W3Nb2 (space group R-3m) by DFT-PBEsol -> density 15.00 g/cm³, mean distance to the nearest neighbour 2.743 Å, lattice constant a 4.517 Å, lattice constant c 13.86 Å, mean distance from the Nb site to its 8 nearest neighbours 2.781 Å
AuAg2Sb (space group P-3m1) by DFT-PBEsol -> density 11.55 g/cm³, mean distance to the nearest neighbour 2.851 Å, lattice constant a 3.128 Å, lattice constant c 9.068 Å, mean distance from the Sb site to its 12 nearest neighbours 3.062 Å